Simulation summary

With r²SCAN, we obtain for Tl4GeSb2Te (space group I-42m, no. 121) (remark: without LO-TO splitting) an ω_max(Γ) of 197 1/cm. Calculations on Al4CoIr2 (space group R-3m, no. 166) with r²SCAN yield a density of states N(E) averaged over approximately EF ± 0.2 eV of 0.517 states/eV per atom. With r²SCAN, we obtain for Zn2ZrY (space group Amm2, no. 38) a formation enthalpy of -0.25 eV atom⁻¹. Calculations on InB2N3 (space group P3m1) with PBEsol (remark: without LO-TO splitting) yield an ω_max(Γ) of 1241 1/cm. With PET-OMAD-S (machine-learned potential), we obtain for AlIn3NSb3 (space group Amm2, no. 38) (shear strain of +1.5% between the [010] and [001] directions) a lowest ω_opt(Γ) (< 0 if imaginary) of 23.47 1/cm. Calculations on Ga2AuZnBa (space group Imm2, no. 44) (same cell size and shape as BaMgAuGa2) with vdW-DF2 yield a computed energy band gap of 0.00 eV. With PBEsol+U, we obtain for BaCaOS (space group P63mc) (remark: without LO-TO splitting) an ω_max(Γ) of 541 1/cm. With PBEsol, we obtain for CdSnSeTe (space group Pm, no. 6) (same cell size and shape as SnGeSeTe) a ⟨dNN⟩ of 2.860 Å and an average distance from the Cd site to the atoms in its nearest-neighbour shell of 2.760 Å.